DFT results

orthorhombic Al₄P₃As (space group Amm2), neutral phosphorus interstitial, supercell of 32 atoms by r²SCAN → maximum atomic displacement in the host lattice 1.628 angstrom